freestanding HfO₂ membrane with (001) faces and 6 cation layers, derived from the polar oIII polymorph (Pca2_1), c as polar axis, positive polar surface decorated with Cl⁻ and negative one with H⁺, areal density 1 per 26 Å² each by PBEsol on r²SCAN+rVV10 geometries (remark: not checked against measurements; rough, as the bare film leaves this phase) => ΔE per surface charge pair added by HCl uptake, vs. the bare slab (negative if favorable) -1.022 eV
freestanding ZrO₂ membrane with (001) faces and 3 cation layers, derived from the polar oIII polymorph (Pca2_1), P ∥ c, 2 H₂O(ads) per face and 1 H⁺ transferred (+ face → − face) per 27 Å² cell by one-shot HSE06 on r²SCAN+rVV10 orbitals and geometries (remark: not checked against measurements; rough, as the bare film leaves this phase) => total adsorption energy E_ads of H₂O per cell, referenced to the clean film (negative = exothermic) -4.531 eV
freestanding Hf₀.₅Zr₀.₅O₂ membrane with (001) faces and 6 cation layers, derived from the polar oIII polymorph (Pca2_1), polar axis c, Hf and Zr in alternate planes, with 1 × (O²⁻ added on the positive face and O²⁻ taken off on the negative face) per 26 Å² cell, faces named by its polarization as cut by r²SCAN on r²SCAN+rVV10 geometries (remark: not checked against measurements; the film left that phase as it relaxed, and what it became depends on the search; rough, as the bare film leaves this phase) => formation energy per surface charge pair, referenced to the bare film (negative values are favorable) -0.401 eV